First-principles data

## Li2Ti3NbN6 [C2/m], element: Ti
r²SCAN, initial state alone results
average Ti 2p3/2 binding energy in the initial-state approximation: 454.83 eV
maximum Ti 2p3/2 BE difference between sites (initial-state estimate): 0.03 eV